- F/Si(100) at a coverage of 13.5 atoms/nm² (starting from the clean p(2×2) buckled-dimer surface), one impact of a neutral 50 eV Ar atom, θ_i = 0°, aim point 0.1 Å off the centre of the largest gap between the top atoms, impact parameters 1.44 Å to F (0.5 Å below the top) and 0.89 Å to Si (3.5 Å below the top), T = 0 K, depth zero at the host's topmost atom and positive inward: r2SCAN molecular dynamics (remark: the slab is thin for this impact; one trajectory, not a mean) depth of the projectile (at 515.3 fs) 4.25 Å